Formula, Functional, Remark, Result
one Si atom on free-standing monolayer h-BN with a divacancy, r2SCAN+rVV10, "a trap on the path costs more to leave; only between two bound sites, not for getting free; leaving the opening costs more", zero-point correction to the barrier to pass through the sheet from where it lands -0.01 eV
one B atom on free-standing single-layer 1H-MoS2 bearing one top-face O-for-S substitution, r2SCAN+rVV10, "bonds of the sheet break open; a trap on the path costs more to leave; only between two bound sites, not for getting free", zero-point correction to the barrier to pass through the sheet from where it lands (from above) 0.03 eV